Computed values

orthorhombic PtSi(100)/cubic BaZrO$_{3}$(100) was studied in r²SCAN+rVV10 with HSE06 band edges (remark: this method failed a lab check: a barrier's change between two metals on one substrate), where its electron barrier equals 1.25 eV and its hole barrier equals 3.43 eV.

face-centered cubic Au(111) on top of orthorhombic K$_{2}$S$_{3}$(010) was studied in r²SCAN+rVV10 (remark: this method failed a lab check: work of separation), where its work of separation equals 0.654 J/m².

tetragonal CuAl$_{2}$(110)/hexagonal LaSeF(0001) was studied in r²SCAN+rVV10 with HSE06 band edges (remark: this method failed a lab check: a barrier's change between two metals on one substrate), where its electron barrier equals -0.0867 eV and its hole barrier equals 2.53 eV.

Within r²SCAN+rVV10, tetragonal InGaP$_{2}$(100) [zincblende (110)] on top of cubic SrZrO$_{3}$(100), coincidence cell 3 is found to have a work of separation of 0.964 J/m², a shortest distance across of 2.22 Å and an interface dipole of 1.83 eV.